Computed values

Hf3Zr2N5 (Cm), neutral N vacancy (site 3 of 5), 30-atom cell
functional: TM
DOS near EF (about ±0.4 eV): 0.371 states/eV per atom

La2Rh4AuAs3 (P-4m2), neutral Rh interstitial, 30-atom cell
functional: r2SCAN
remark: doubtful: the average over energy may be far from the value at the Fermi level itself, and can even change the other way
DOS near EF (about ±0.4 eV): 0.529 states/eV per atom